{"compound": "ordered Sn0.1Si0.9", "space_group": "I-4", "system": "aluminum incorporated on the tin sublattice, 1/4 substitution", "method": "SCAN+rVV10", "remark": "doubtful", "substitution energy [eV]": 0.36}
{"compound": "Br2 Cs1 Tl1", "space_group": "R-3m", "method": "HSE06", "theoretical widest gap near the Fermi level [eV]": 4.183, "theoretical gap between filled and empty levels [eV]": 4.183}
{"compound": "MnZnGa4O8", "space_group": "F-43m", "method": "rSCAN", "remark": "doubtful: it includes the strain energy of another functional's geometry", "energy of formation [eV/atom]": -2.05}
{"compound": "Mg1 Pd1 Zn1 Zr1", "space_group": "F-43m", "system": "neutral magnesium vacancy, periodic cell with 32 atoms", "method": "HISS", "density of states within about 0.4 eV of the Fermi level [states/eV per atom]": 0.403}
{"compound": "α-PbO2-type GeO2", "space_group": "Pbcn", "system": "P substituting for O, 1 in 16", "method": "HSE06", "theoretical widest gap near the Fermi level [eV]": 1.685, "theoretical gap between filled and empty levels [eV]": 0.000, "experiment": "undoped GeO2 (rutile, P42/mnm): band gap = 4.6 eV"}
{"compound": "CuGe3As4", "space_group": "Pmn21", "system": "Sb substituting for As (site 1 of 3), 1 in 16", "method": "HSE06", "substitution energy [eV]": 0.38}
{"compound": "Ni1 Si1 Ta1", "space_group": "R-3m", "system": "germanium incorporated on the silicon sublattice, 1/8 substitution", "method": "HSE06", "density of states within about 0.4 eV of the Fermi level [states/eV per atom]": 0.378}
{"compound": "(001) Au2 Ba1 Se4 Si1 surface", "space_group": "I222", "system": "4.1 Å thick", "method": "HSE06", "theoretical band gap [eV]": 2.78}
{"compound": "ordered Si0.5Ge0.25Sn0.25", "space_group": "P2/m", "system": "indium incorporated on the silicon sublattice (next to 1 Ge and 3 Si), 1/16 substitution", "method": "r²SCAN", "lattice constant a [Å]": 7.101, "lattice constant b [Å]": 4.079, "lattice constant c [Å]": 7.174, "mean distance from the doped site to its 4 nearest neighbours [Å]": 2.617, "change in volume per atom [%]": 1.440}
{"compound": "I6 Na2 Sn1 Sr1", "space_group": "R3", "system": "neutral strontium vacancy, supercell size: 40 atoms, reference: pure elements", "method": "PET-OMat-S+D3(BJ) (machine-learned potential)", "defect formation energy [eV]": 5.84}
{"compound": "Sc3AsS2", "space_group": "P-3m1", "system": "(10-10) surface, 6.4 Å film", "method": "r²SCAN+SOC", "work function [eV]": 3.77}
{"compound": "In3Al4As7", "space_group": "Cm", "system": "neutral H interstitial, 42-atom cell", "method": "r²SCAN", "largest shift of a host atom [Å]": 0.566}
{"compound": "(110) Ir5 Ru1 surface", "space_group": "P4/mmm", "system": "7.6 Å thick", "method": "LDA", "work function [eV]": 5.54}
{"compound": "Au4 Bi3 In4 Sn1", "space_group": "Pm", "method": "r²SCAN", "energy of formation [eV/atom]": -0.14}
{"compound": "Au4 Ti1", "space_group": "I4/m", "system": "aluminum incorporated on the gold sublattice, 6.25% Al substitution", "method": "HSE06", "remark": "doubtful: the average over energy may be far from the value at the Fermi level itself, and can even change the other way", "density of states within about 0.4 eV of the Fermi level [states/eV per atom]": 0.488}
{"compound": "Br6 Rb2 Zr1", "space_group": "I4/m", "system": "potassium incorporated on the rubidium sublattice, 1/8 substitution", "method": "GW (G0W0 from r²SCAN)", "theoretical widest gap near the Fermi level [eV]": 5.118, "theoretical gap between filled and empty levels [eV]": 5.118}
{"compound": "Ba2 Eu1 O6 Re1", "space_group": "Fm-3m", "method": "PBEsol+SOC", "remark": "not the ground state", "net moment [μB/atom]": 0.67}
{"compound": "(100) C1 Si7 surface", "space_group": "C2/m", "system": "3.7 Å thick", "method": "HSE06", "density of states within about 0.2 eV of the Fermi level [states/eV per atom]": 0.208}
{"compound": "Ba3 Mn2 O9 W1", "space_group": "P-3m1", "system": "platinum incorporated on the manganese sublattice, 1/4 substitution", "method": "HSE06", "remark": "doubtful: it includes the strain energy of another functional's geometry", "substitution energy [eV]": 3.56}
{"compound": "CoNiCu6", "space_group": "P3m1", "system": "(11-20) surface, 3.7 Å film", "method": "r²SCAN", "surface energy [J/m2]": 1.97}
{"compound": "(100) Ni5 Ta1 surface", "space_group": "Cmmm", "system": "9.0 Å thick", "method": "r²SCAN", "mean distance to the nearest neighbour [Å]": 2.442, "distance between the film's outermost nuclei [Å]": 7.218, "shortest distance between two atoms [Å]": 2.400}
{"compound": "theta-Al2Cu", "system": "nickel incorporated on the aluminum sublattice, 3.12% Ni substitution", "method": "PBEsol", "density of states within about 0.4 eV of the Fermi level [states/eV per atom]": 0.353}
{"compound": "CrB-type YSi", "space_group": "Cmcm", "system": "Ge substituting for Si, 1 in 16", "method": "r²SCAN+D3(BJ)", "density of states within about 0.4 eV of the Fermi level [states/eV per atom]": 0.486}
{"compound": "(10-10) Ga2 Mg6 Mn1 surface", "space_group": "P-62m", "system": "20.8 Å thick", "method": "LDA", "remark": "not the ground state; doubtful: it includes the strain energy of another functional's geometry", "surface energy [J/m2]": 0.88}
{"compound": "NbO-type WN", "method": "PBEsol", "density of states within about 0.4 eV of the Fermi level [states/eV per atom]": 0.279}
{"compound": "(010) Ge1 Pt1 S1 surface", "space_group": "Pca2_1", "system": "11.8 Å thick", "method": "r²SCAN", "electron affinity [eV]": 4.48}
{"compound": "BiSbSe2Te", "space_group": "P21/m", "system": "sheet, 2 layers", "method": "HSE06+D3", "ionization energy [eV]": 5.79}
{"compound": "ZrNbO4F", "space_group": "P2221", "system": "La substituting for Zr, 1 in 4", "method": "r²SCAN", "lattice constant a [Å]": 4.216, "lattice constant b [Å]": 6.277, "lattice constant c [Å]": 7.373, "mean distance from the doped site to its 7 nearest neighbours [Å]": 2.398, "change in volume per atom [%]": 4.557}
{"compound": "(11-20) Au1 Hf4 N2 Sn1 surface", "space_group": "P-6m2", "system": "4.8 Å thick", "method": "optPBE-vdW", "density of states within about 0.2 eV of the Fermi level [states/eV per atom]": 0.625}
{"compound": "MnRhNiAl", "space_group": "F-43m", "system": "(110) surface, 6.2 Å film", "method": "r²SCAN", "net moment [μB/atom]": 1.18}
{"compound": "CsCl-type IrAl", "system": "tungsten incorporated on the iridium sublattice, 1/16 substitution", "method": "r²SCAN", "lattice constant a [Å]": 3.000, "mean distance from the doped site to its 8 nearest neighbours [Å]": 2.584, "change in volume per atom [%]": 0.623}
{"compound": "Cl1 Li1 O2", "system": "sulfur incorporated on the chlorine sublattice in a sheet, 1/8 substitution", "method": "r²SCAN", "substitution energy [eV]": -2.82}